DFT results

Co<sub>2</sub>LiSc<sub>4</sub> (space group R-3m) / HSE06 (remark: doubtful: it relaxed to a cell whose proportions differ from the given one's by over 8%) / enthalpy of formation 0.01 eV per atom
BeMgSe<sub>4</sub>Zn<sub>2</sub> (space group I-42m) / HSE06 / enthalpy of formation -1.01 eV per atom
Ni3Te4 (space group R-3m) / HSE06 / enthalpy of formation -0.15 eV per atom
Cu<sub>3</sub>V (space group Pmmn) / PBEsol / enthalpy of formation 0.14 eV per atom
TaNbB4 (space group Cmmm) / N12 (remark: doubtful: it includes the strain energy of another functional's geometry) / enthalpy of formation -0.89 eV per atom
NbMoN2 (space group Pmma) / LDA (remark: doubtful: it includes the strain energy of another functional's geometry) / enthalpy of formation -1.14 eV per atom
BrF<sub>3</sub>Sn (space group Pmmn) / vdW-DF-C09 (remark: doubtful: it includes the strain energy of another functional's geometry) / enthalpy of formation -1.92 eV per atom
BiBr<sub>2</sub>Pb<sub>4</sub>Sb (space group Imma) / r²SCAN / enthalpy of formation -0.39 eV per atom
Br<sub>2</sub>Cl<sub>4</sub>CsRbRh (space group I-4m2) / LDA (remark: doubtful: it includes the strain energy of another functional's geometry) / enthalpy of formation -1.40 eV per atom
Ge<sub>5</sub>Se<sub>7</sub> (space group C2/m) / PBEsol / enthalpy of formation -0.18 eV per atom
Au<sub>2</sub>PbSn<sub>3</sub>Sr<sub>3</sub> (space group P-1), P1 atomic arrangement with 0% mixed pairs / HSE06 (remark: doubtful: it includes the strain energy of another functional's geometry) / enthalpy of formation -0.61 eV per atom
BiPdSbSn (space group Pm) / HSE06 (remark: doubtful: it includes the strain energy of another functional's geometry) / enthalpy of formation -0.05 eV per atom